First-principles data

* Sc6P3Se2S (C2/m), neutral vacancy on the sulfur sublattice, S-rich limit: r2SCAN ΔE_f 4.61 eV
* triclinic CuWO4 (P-1), neutral vacancy on the copper sublattice, Cu-rich limit: r2SCAN ΔE_f 3.54 eV
* yttrium cadmium germanide Y2CdGe2 (P4/mbm), neutral vacancy on the germanium sublattice, Ge-rich limit: r2SCAN ΔE_f 1.93 eV
* hexagonal HgO, neutral vacancy on the oxygen sublattice, O-rich limit: r2SCAN+rVV10 ΔE_f 1.35 eV
* YAlC (Cmcm), neutral Al vacancy, Al-rich: r2SCAN+rVV10 ΔE_f 3.27 eV
* ZrTiSe4 (P2/m), neutral Zr vacancy, Zr-rich: r2SCAN+rVV10 ΔE_f 6.84 eV
* indium aluminum antimonide InAlSb2 (I-42d), neutral vacancy on the antimony sublattice, Sb-rich limit: r2SCAN+rVV10 ΔE_f 3.32 eV
* rhodium silicide Rh2Si (Pnma), neutral vacancy on the rhodium sublattice, 4c site (0.03, 0.25, 0.2), under Rh-rich conditions: r2SCAN ΔE_f 1.45 eV
* intermetallic Zr5Ga3 (P63/mcm), neutral vacancy on the gallium sublattice, Ga-rich limit: r2SCAN ΔE_f 3.25 eV
* Cu2UO2(PO4)2 (C2/m), neutral vacancy on the oxygen sublattice, 4i site at (0.09, 0, 0.84), O-rich conditions: r2SCAN ΔE_f 3.11 eV
* LaMg3 (Fm-3m), neutral La vacancy, La-rich: r2SCAN ΔE_f 0.99 eV
* La2O2(O2) (C2/m), neutral vacancy on the lanthanum sublattice, La-rich limit: r2SCAN ΔE_f 13.12 eV